ScAgGa in P-6m2; DFT-r2SCAN; largest site-resolved magnetic moment: 0.17 μ_B; magnetisation μ$_{0M}$: 0.06 T; absolute value of the spin polarization at E$_F$: 39 %; min(E$_{non}$-FM) − E$_{FM}$: 7 meV per magnetic atom
MnCoB$_3$(151) surface in Cmcm; DFT-r2SCAN; E$_{vac}$ − E$_F$: 4.8 eV
AlSe in P6$_3$/mmc; optB86b-vdW; crystallographic density D$_x$: 3.50 g/cm3; signed distance to the hull of all other phases (positive above): 1 meV atom⁻¹
Ce$_2$BiN in P4/nmm; r2SCAN+rVV10 (remark: the magnetic order is undecided); magnetization M: 0.5 μB per atom
TiV$_2$Mo(015) surface in Immm; r2SCAN+rVV10; γ$_{surf}$: 2.8 J m⁻²
Pb$_7$Bi$_4$Se$_{13}$ in C2/m, neutral Se vacancy, Se-rich growth conditions; DFT-r2SCAN; formation energy: 2.0 eV
SrPd2Al in Pnma; DFT-r2SCAN; crystallographic density D$_x$: 6.70 g/cm3; signed distance to the hull of all other phases (positive above): 72 meV atom⁻¹; cohesive energy per atom: 4.12 eV per atom; D(E$_F$): 0.43 per eV per atom
Na$_2$HfTe$_3$ in C2/m; r2SCAN+rVV10; shear modulus: 20 GPa; Young's modulus: 51 GPa
cubic Pb$_2$MgWO$_6$; DFT-HSE06; calculated direct band gap: 3.83 eV
cubic double perovskite Pb$_2$ScTaO$_6$(100) surface; HSE06, as a correction to r2SCAN (remark: from the mean of two faces 0.4 eV apart; about 1.0 eV more on a face of like energy; the crystal distorts in a learned potential); depth of the HSE06 conduction band minimum below the vacuum level: 2.40 eV; ionisation energy (IE) of the most stable crystal face calculated with HSE06: 6.05 eV
ZnAlSbTe in R3m, neutral Te vacancy, Te-rich growth conditions; r2SCANh; formation energy: 3.7 eV
Cd$_2$TeSe in P-4m2, neutral Cd vacancy, Cd-rich growth conditions; r2SCAN+rVV10; formation energy: 2.9 eV